Calculated properties

Q: What does r²SCAN give for InMn₂Na₃S₆ (P-1)?
A: The electron effective mass me* at 10° to [110] is 0.99 mₑ, the electron effective mass me* at 16° to [1−11] is 2.8 mₑ and the electron effective mass me* at 18° to [1−1−1] is 20 mₑ.